First-principles data

Ti3MoAl2 in P-3m1, neutral aluminum vacancy, supercell size: 54 atoms, reference: pure elements by r²SCAN+SOC -> ΔE_f 2.9 eV
LiRuO3 in Pnma, (001) surface, 7.5 Å film by HSE06 -> ionization potential (IP) 6.2 eV
Cd3HgSe4 in Pmn21, sulfur-for-selenium substitution (site 1 of 3), 1 out of 16 by SevenNet-l3i5+D3(BJ) (machine-learned potential) -> substitutional energy -0.2 eV
CuSnSbSe3 in P21/m by PBEsol -> G_H 18.73 GPa, VRH Young's modulus 48.74 GPa, Hill-averaged Poisson ratio 0.301, polycrystalline longitudinal sound velocity 3.236 km s⁻¹, aggregate shear-wave velocity V_S 1.726 km s⁻¹
Rb2NbI6 in Fm-3m by PBEsol+DMFT -> largest long-lived d-shell local moment in the paramagnetic state 0.986 Bohr magnetons, largest instantaneous d-shell magnetic moment 1.761 Bohr magnetons, quasiparticle mass renormalisation 2.128
Mg2C3 in C2/m, tin-for-magnesium substitution, 1 out of 24 by PBEsol (remark: doubtful: the cell isn't fully relaxed) -> substitutional energy 2.9 eV
Mg4Hg6Te5S3Se2 in C2 by MS0 -> computed band gap E_g 0.3 eV
GaAlP2 in P3m1, neutral aluminum vacancy, supercell of 36 atoms by r2SCAN -> average outward relaxation of the first-neighbor shell around the defect -0.030 angstrom, maximum host-atom displacement 0.079 angstrom